Ba₂CuO₂Cl (R3̄m) was studied in DFT-HSE06, where its maximum phonon frequency at Γ (simulation cell) equals 636.3 cm^-1.
Within SevenNet-0 (machine-learned potential), TiRh₂Ge (I4/mmm) is found to have a maximum phonon frequency at Γ (simulation cell) of 219.2 cm^-1.